First-principles data

When Lu₆Ni₂Sn (space group Immm, no. 71) (structure optimized with r2SCAN, axes chosen so that c > b > a) is calculated with LAK + Boltzmann transport with a constant mean free path (remark: not checked against measurements), the three-axis-averaged transverse orbital Δρ/ρ(0) at Bℓ = 100 T nm (ℓ the mean free path) is 4.1 %, the three-axis-averaged transverse orbital Δρ/ρ(0) at Bℓ = 1000 T nm (ℓ the mean free path) is 100 %, the three-axis-averaged longitudinal orbital magnetoresistance at Bλ = 100 T·nm is 1.7 % and the three-axis-averaged longitudinal orbital magnetoresistance at Bλ = 1000 T·nm is 27 %.
We ran r2SCAN + Boltzmann transport with a constant mean free path on BaPt₂Ga₂ (space group P2₁/c, no. 14) (r2SCAN-relaxed structure, b < c < a) (remark: not checked against measurements) and found that its three-axis-averaged transverse orbital Δρ/ρ(0) at Bℓ = 100 T nm (ℓ the mean free path) is 3.0 %, its three-axis-averaged transverse orbital Δρ/ρ(0) at Bℓ = 1000 T nm (ℓ the mean free path) is 79 %, its three-axis-averaged longitudinal orbital magnetoresistance at Bλ = 100 T·nm is 1.4 % and its three-axis-averaged longitudinal orbital magnetoresistance at Bλ = 1000 T·nm is 27 %.
When CaPdIn (space group Pnma, no. 62) (geometry optimized at the r²SCAN level, axis convention b < a < c) is calculated with PBEsol + Boltzmann transport with a constant mean free path (remark: not checked against measurements), the three-axis-averaged transverse orbital Δρ/ρ(0) at Bℓ = 100 T nm (ℓ the mean free path) is 3.5 %, the three-axis-averaged transverse orbital Δρ/ρ(0) at Bℓ = 1000 T nm (ℓ the mean free path) is 67 %, the three-axis-averaged longitudinal orbital magnetoresistance at Bλ = 100 T·nm is 1.8 % and the three-axis-averaged longitudinal orbital magnetoresistance at Bλ = 1000 T·nm is 26 %.
When beta-YAl₃ (relaxed using the r2SCAN functional) is calculated with r2SCAN + Boltzmann transport with a constant mean free path (remark: not checked against measurements), the three-axis-averaged transverse orbital Δρ/ρ(0) at Bℓ = 100 T nm (ℓ the mean free path) is 2.7 %, the three-axis-averaged transverse orbital Δρ/ρ(0) at Bℓ = 1000 T nm (ℓ the mean free path) is 66 %, the three-axis-averaged longitudinal orbital magnetoresistance at Bλ = 100 T·nm is 1.5 % and the three-axis-averaged longitudinal orbital magnetoresistance at Bλ = 1000 T·nm is 35 %.
When CaPtGa (space group Pnma, no. 62) (geometry optimized at the r²SCAN level, axis convention b < a < c) is calculated with HSE06 + Boltzmann transport with a constant mean free path (remark: not checked against measurements), the three-axis-averaged transverse orbital Δρ/ρ(0) at Bℓ = 100 T nm (ℓ the mean free path) is 4.2 %, the three-axis-averaged transverse orbital Δρ/ρ(0) at Bℓ = 1000 T nm (ℓ the mean free path) is 75 %, the three-axis-averaged longitudinal orbital magnetoresistance at Bλ = 100 T·nm is 2.1 % and the three-axis-averaged longitudinal orbital magnetoresistance at Bλ = 1000 T·nm is 34 %.
We ran PBEsol + Boltzmann transport with a constant mean free path on Pt₅HgP (space group P4/mmm, no. 123) (relaxed using the r2SCAN functional) (remark: not checked against measurements) and found that its three-axis-averaged transverse orbital Δρ/ρ(0) at Bℓ = 100 T nm (ℓ the mean free path) is 1.8 %, its three-axis-averaged transverse orbital Δρ/ρ(0) at Bℓ = 1000 T nm (ℓ the mean free path) is 40 %, its three-axis-averaged longitudinal orbital magnetoresistance at Bλ = 100 T·nm is 0.55 % and its three-axis-averaged longitudinal orbital magnetoresistance at Bλ = 1000 T·nm is 13 %.
We ran PBEsol + Boltzmann transport with a constant mean free path on tetragonal PdO (space group P4₂/mmc, no. 131) (relaxed using the r2SCAN functional) (remark: not checked against measurements; it has a gap, or nearly one, in some functional, so may be no metal) and found that its three-axis-averaged transverse orbital Δρ/ρ(0) at Bℓ = 100 T nm (ℓ the mean free path) is 3.4 %, its three-axis-averaged transverse orbital Δρ/ρ(0) at Bℓ = 1000 T nm (ℓ the mean free path) is 98 %, its three-axis-averaged longitudinal orbital magnetoresistance at Bλ = 100 T·nm is 1.3 % and its three-axis-averaged longitudinal orbital magnetoresistance at Bλ = 1000 T·nm is 21 %.
When Ca₂Pd₂Cd (space group Immm, no. 71) (structure optimized with r2SCAN, axes chosen so that c > b > a) is calculated with PBEsol + Boltzmann transport with a constant mean free path (remark: not checked against measurements), the three-axis-averaged transverse orbital Δρ/ρ(0) at Bℓ = 100 T nm (ℓ the mean free path) is 1.3 %, the three-axis-averaged transverse orbital Δρ/ρ(0) at Bℓ = 1000 T nm (ℓ the mean free path) is 32 %, the three-axis-averaged longitudinal orbital magnetoresistance at Bλ = 100 T·nm is 0.67 % and the three-axis-averaged longitudinal orbital magnetoresistance at Bλ = 1000 T·nm is 13 %.
When ullmannite-type NiSbSe (relaxed using the r2SCAN functional) is calculated with LAK + Boltzmann transport with a constant mean free path (remark: not checked against measurements), the three-axis-averaged transverse orbital Δρ/ρ(0) at Bℓ = 100 T nm (ℓ the mean free path) is 1.1 %, the three-axis-averaged transverse orbital Δρ/ρ(0) at Bℓ = 1000 T nm (ℓ the mean free path) is 50 %, the three-axis-averaged longitudinal orbital magnetoresistance at Bλ = 100 T·nm is 0.73 % and the three-axis-averaged longitudinal orbital magnetoresistance at Bλ = 1000 T·nm is 24 %.
When Nb5Ge3B (space group P63/mcm) (r2SCAN structure) is calculated with r2SCAN + spin-orbit coupling + Boltzmann transport with a constant mean free path (remark: not checked against measurements), the three-axis-averaged transverse orbital Δρ/ρ(0) at Bℓ = 100 T nm (ℓ the mean free path) is 4.1 %, the three-axis-averaged transverse orbital Δρ/ρ(0) at Bℓ = 1000 T nm (ℓ the mean free path) is 86 %, the three-axis-averaged longitudinal orbital magnetoresistance at Bλ = 100 T·nm is 1.7 % and the three-axis-averaged longitudinal orbital magnetoresistance at Bλ = 1000 T·nm is 24 %.
When Y2Pd2In (space group P4/mbm) (r2SCAN structure) is calculated with HSE06 + Boltzmann transport with a constant mean free path (remark: not checked against measurements), the three-axis-averaged transverse orbital Δρ/ρ(0) at Bℓ = 100 T nm (ℓ the mean free path) is 4.0 %, the three-axis-averaged transverse orbital Δρ/ρ(0) at Bℓ = 1000 T nm (ℓ the mean free path) is 78 %, the three-axis-averaged longitudinal orbital magnetoresistance at Bλ = 100 T·nm is 1.2 % and the three-axis-averaged longitudinal orbital magnetoresistance at Bλ = 1000 T·nm is 15 %.
We ran LAK + Boltzmann transport with a constant mean free path on RhZn13 (space group C2/m) (r2SCAN structure, axes c < b < a) (remark: not checked against measurements) and found that its three-axis-averaged transverse orbital Δρ/ρ(0) at Bℓ = 100 T nm (ℓ the mean free path) is 2.7 %, its three-axis-averaged transverse orbital Δρ/ρ(0) at Bℓ = 1000 T nm (ℓ the mean free path) is 52 %, its three-axis-averaged longitudinal orbital magnetoresistance at Bλ = 100 T·nm is 1.3 % and its three-axis-averaged longitudinal orbital magnetoresistance at Bλ = 1000 T·nm is 21 %.